Calculated properties

crystal, case, method, remark, result
amorphous SiO₂ with 4.1 OH/nm², "reaction C5H13O2Si* + H* → C3H8 + C2H6O2Si* at a full inhibitor layer of trimethoxy(propyl)silane (bound by Si(nPr)(OMe)3 + H* → SiC5H13O2* + CH4O; 2.8 per nm²), simulation cell cross-section 1.45 nm²", optB88-vdW//r2SCAN+rVV10, r2SCAN+rVV10 missed its lab check on layers' densities and losses; a higher saddle may lie on the way; one patch of a glass that a learned potential made; the slab has a lower form, activation barrier 2.65 eV
melt-quenched amorphous InGaZnO₄ (quench rate 270 K/ps), "H atom (of a hydroxyl; nearest O at 0.965 and 2.63 Å; its O has Zn at 2.03 Å (which has 4 O), Zn at 2.07 Å (4 O), In at 2.33 Å (6 O)) at interstitial H (charge +1; as a hydroxyl; nearest metals Zn at 2.6 Å, Zn at 2.6 Å, Zn at 2.7 Å, In at 2.9 Å and Ga at 3.1 Å)", r2SCAN meta-GGA, "such values missed their lab check, which had only other elements; a learned potential made the glass", quadrupole coupling C_Q of ²H 0.306 MHz; field-gradient asymmetry η 0.04